Q: What does r2SCAN give for V4CoGaC2 (space group #187)?
A: The ΔE_f is -0.44 eV atom⁻¹.

Q: What does r2SCAN give for Mg2Ir2Al (space group #127)?
A: The ΔE_f is -0.59 eV atom⁻¹.

Task: estimate the r2SCAN result for Rh2SbAs (space group #11).
Answer: ΔE_f -0.50 eV atom⁻¹

Q: What does r2SCAN give for Y6C2Te3S (space group #12)?
A: The ΔE_f is -1.40 eV atom⁻¹.

Task: estimate the r2SCAN result for Tl2PaTaO8 (space group #65).
Answer: ΔE_f -2.32 eV atom⁻¹

Task: estimate the r2SCAN+rVV10 result for Cs2AgSbI6 (space group Fm-3m).
Answer: ΔE_f -0.95 eV atom⁻¹

Task: estimate the r2SCAN result for Pd2AuSb (space group #225).
Answer: ΔE_f -0.27 eV atom⁻¹

Q: What does r2SCAN give for Cs2GeF4 (space group #11)?
A: The ΔE_f is -2.66 eV atom⁻¹.

Q: What does r2SCAN give for BaCu2Al2 (space group #139)?
A: The ΔE_f is -0.18 eV atom⁻¹.

Q: What does r2SCAN give for Na5AgSi2S7 (space group C2/c)?
A: The ΔE_f is -1.12 eV atom⁻¹.

Q: What does r2SCAN give for RbCdSbF6 (space group #143)?
A: The ΔE_f is -2.56 eV atom⁻¹.

Q: What does r2SCAN give for Cs2HoTmO4 (space group P-3m1)?
A: The ΔE_f is -2.94 eV atom⁻¹.

Q: What does r2SCAN give for Ti2W5 (space group #166)?
A: The ΔE_f is -0.06 eV atom⁻¹.

Q: What does r2SCAN+rVV10 give for C18H12Br2S4 (space group #14)?
A: The ΔE_f is 0.07 eV atom⁻¹.

Task: estimate the r2SCAN+U+rVV10 result for AgPbMnBr6 (space group #149).
Answer: ΔE_f -0.82 eV atom⁻¹

Task: estimate the r2SCAN result for La2PdZn7 (space group #115).
Answer: ΔE_f -0.43 eV atom⁻¹